Simulation summary

BLYP run on LiAuS2 (C2/m), (100) surface, 10.1 Å film finished: ionisation energy = 5.65 eV
r2SCAN meta-GGA run on Li2ZrF6 (P-31m), (11-20) surface, 5.0 Å film finished: ionisation energy = 9.09 eV
r2SCAN meta-GGA run on Pb₄Cd₂Se₅Te (P3̄m1), (101̄0) slab, thickness t = 3.7 Å finished: ionisation energy = 5.08 eV
r2SCAN+rVV10 run on FeRhS₄ (iron rhodium sulfide) (P2₁/c), (001) slab, thickness t = 11.0 Å finished: ionisation energy = 4.94 eV